First-principles data

Q: What does SevenNet-0 (machine-learned potential) give for MoNi (P4/mmm) (remark: doubtful: it relaxed to a cell whose proportions differ from the given one's by over 8%; without LO-TO splitting)?
A: The ω_max(Γ) is 219 cm-1.

Q: What does PBE+D3(BJ) give for an atomically thin sheet of 1T-Nb2CS2 (1 layer)?
A: The electron work function is 5.54 eV.

Q: What does DFT (PBEsol) give for the (110) surface of Cs2Ga2Br3Cl3 (Fmm2) (11.3 Å film)?
A: The surface energy is 0.18 J m⁻².

Q: What does HSE06@PBE give for CsTlClI (110) (P4mm) (13.7 Å film)?
A: The calculated direct gap Eg,dir is 3.689 eV.